Simulation summary

Task: estimate the r²SCAN result for hexagonal Mn8ScGe4 (P6/mmm).
Answer: net spin moment 0.52 Bohr magnetons per atom

Q: What does r²SCAN give for Ba2YGaO5 (Imma)?
A: The net spin moment is 0.00 Bohr magnetons per atom.

Task: estimate the PBE0 result for cubic NiTlCl3 (Pm-3m).
Answer: net spin moment 0.00 Bohr magnetons per atom

Task: estimate the r²SCAN result for orthorhombic CaB4 (Pnma).
Answer: net spin moment 0.00 Bohr magnetons per atom

Task: estimate the r2SCAN+U result for MgMnGe2O6 (C2/c).
Answer: net spin moment 0.00 Bohr magnetons per atom

Task: estimate the HSE06 result for Rb2C2O4 (Pbam).
Answer: net spin moment 0.00 Bohr magnetons per atom

Task: estimate the r²SCAN result for ThPdGe (P63mc).
Answer: net spin moment 0.00 Bohr magnetons per atom

Task: estimate the PBE result for LiRhGe (P4/nmm).
Answer: net spin moment 0.00 Bohr magnetons per atom

Task: estimate the r²SCAN result for La2Ni11Al6 (R-3m).
Answer: net spin moment 0.00 Bohr magnetons per atom

Q: What does r²SCAN give for monoclinic AlMgLiH6 (P21)?
A: The net spin moment is 0.00 Bohr magnetons per atom.

Q: What does r2SCAN+rVV10 give for tetragonal Tl2HgSiPo4 (I-42m)?
A: The net spin moment is 0.00 Bohr magnetons per atom.

Q: What does HSE06 give for tetragonal ScAgTe2 (I-42d)?
A: The net spin moment is 0.00 Bohr magnetons per atom.

Q: What does r2SCANh give for rock-salt LaN?
A: The net spin moment is 0.00 Bohr magnetons per atom.

Task: estimate the PBE result for ScGa (Cmcm).
Answer: net spin moment 0.00 Bohr magnetons per atom

Task: estimate the r²SCAN result for orthorhombic K2Se3 (P21212).
Answer: net spin moment 0.00 Bohr magnetons per atom

Task: estimate the r²SCAN result for tetragonal Bi2MnMgBa (I-4m2).
Answer: net spin moment 0.00 Bohr magnetons per atom